Task: estimate the r²SCAN+rVV10 on rev-vdW-DF2 geometries result for an ordered monolayer of the silanetriol C2H8O3Si (O-H* + R-Si(OH)3 → O-Si(OH)2R* + H2O, R = ethyl) on hydroxylated α-Al2O3(0001), with 15.3 bridging OH per nm² (3.41 molecules per nm², 2 per cell) (remark: not checked against measurements; the silanes aren't cross-linked).
Answer: reaction energy per molecule (from the uncoated surface and the gas, negative if favourable) -0.69 eV

Q: What does BEEF-vdW on rev-vdW-DF2 geometries give for an ordered monolayer of the carboxylic acid C13H26O2 (R-COOH → RCOO* + ½ H2, R = dodecyl) on (110) face of bare tungsten (coverage 4.04 molecules nm⁻², 2 per surface cell) (remark: not checked against measurements)?
A: The reaction energy per molecule (from the uncoated surface and the gas, negative if favourable) is -2.69 eV and the work function of the uncoated surface is 5.07 eV.

Q: What does rev-vdW-DF2 give for an ordered monolayer of the alkyne C6H10 (R-C≡CH → RCC* + ½ H2, R = butyl) on bare Cu(100) (4.51 molecules per nm², 2 per cell) (remark: not checked against measurements)?
A: The reaction energy per molecule (from the uncoated surface and the gas, negative if favourable) is -1.32 eV, the reaction energy per area (from the uncoated surface and the gas, negative if favourable) is -6.0 eV/nm² and the work function of the uncoated surface is 4.81 eV.

Q: What does BEEF-vdW on rev-vdW-DF2 geometries give for an ordered monolayer of the phosphonic acid C11H25O3P (R-PO(OH)2 → RPO3H* + H*, R = undecyl, H* on a surface anion) on anatase-type TiO₂ with a clean exposed (101) plane (coverage 2.58 molecules nm⁻², 1 per surface cell) (remark: not checked against measurements)?
A: The reaction energy per molecule (from the uncoated surface and the gas, negative if favourable) is -2.37 eV.

Q: What does BEEF-vdW on rev-vdW-DF2 geometries give for an ordered monolayer of the thiol C18H38S (R-SH → RS* + H*, R = octadecyl, H* on a surface anion) on bare monoclinic HfO2(-111) (2.29 molecules per nm², 1 per cell) (remark: not checked against measurements)?
A: The reaction energy per molecule (from the uncoated surface and the gas, negative if favourable) is -2.28 eV.

Task: estimate the rev-vdW-DF2 result for an ordered monolayer of the amine C6H7N (R-NH2 → RNH2*, R = phenyl) on adsorbate-free monoclinic WO₃(001) surface (coverage 1.84 molecules nm⁻², 1 per surface cell) (remark: not checked against measurements).
Answer: reaction energy per molecule (from the uncoated surface and the gas, negative if favourable) -1.51 eV and reaction energy per area (from the uncoated surface and the gas, negative if favourable) -2.8 eV/nm²

Task: estimate the optB88-vdW on rev-vdW-DF2 geometries result for an ordered monolayer of the phosphonic acid C6H6F9O3P (R-PO(OH)2 → RPO3H* + ½ H2, R = 1H,1H,2H,2H-perfluorohexyl) on (110) face of bare molybdenum (coverage 3.58 molecules nm⁻², 1 per surface cell) (remark: not checked against measurements).
Answer: reaction energy per molecule (from the uncoated surface and the gas, negative if favourable) -3.47 eV

Task: estimate the optB88-vdW on rev-vdW-DF2 geometries result for an ordered monolayer of the alcohol C12H26O (R-OH → RO* + ½ H2, R = dodecyl) on (0001) face of bare ruthenium (coverage 4.54 molecules nm⁻², 2 per surface cell) (remark: not checked against measurements).
Answer: reaction energy per molecule (from the uncoated surface and the gas, negative if favourable) -2.14 eV